Zn5Au (P-62m), -1.5% biaxial strain in the (0001) plane
functional: MACE-MPA-0 (machine-learned potential)
average volume per atom: 15.1 A^3/atom

Sn5Al6 (R-3c)
functional: MACE-MPA-0 (machine-learned potential)
VRH shear modulus G: 10.58 GPa
polycrystalline Young's modulus (Hill): 29.57 GPa
elastic constant C11: 62.81 GPa
elastic constant C12: 36.60 GPa
elastic constant C13: 40.66 GPa
elastic constant C33: 78.46 GPa

GaInSTe (P-3m1), -1.5% biaxial strain in the (0001) plane
functional: PET-MAD-S 1.6+D3(BJ) (machine-learned potential)
energy relative to the unstrained structure: 3.169 meV/atom
half-trace of the in-plane stress tensor (compression negative): -1.242 GPa

CoNi2Ga (P4/mmm), -3% uniaxial strain along [001], other dimensions held
functional: DFT (r2SCAN)
computed E_gap: 0.00 eV

InAlBP3 (Cm)
functional: hybrid DFT (HSE06)
computed E_gap: 1.30 eV

ZnSiPSb (I2_12_12_1)
functional: DFT-LDA
harmonic mean of the directional hole effective masses: 0.172 m_e
VRH shear modulus G: 43.54 GPa
polycrystalline Young's modulus (Hill): 109.4 GPa
highest zone-center phonon frequency of the computed cell: 429.1 cm-1
Poisson's ratio νH in the Hill approximation: 0.256
longitudinal sound velocity vl (polycrystalline): 5.356 km/s

Y2Se2Te (P-3m1), on the lattice of Y2S2Te
functional: hybrid DFT (HSE06)
computed E_gap: 1.75 eV

GaRhV2 (P4/mmm)
functional: r²SCAN+SOC
average volume per atom: 13.5 A^3/atom

chalcopyrite SnZnP2, +1.6% biaxial strain in the (100) plane
functional: DD-r²SCANH+SOC
computed E_gap: 1.50 eV
measured: unstrained SnZnP2 (I-42d): band gap 1.66 eV

CH3Cl (Cmc2_1), at 1.5 GPa
functional: revM11
computed E_gap: 12.96 eV

KBC (P-6m2)
functional: PBEsol+D3(BJ)
bulk elastic modulus: 132 GPa

Zn2Sb2O7 (C2/m)
functional: Hartree-Fock
bulk elastic modulus: 99 GPa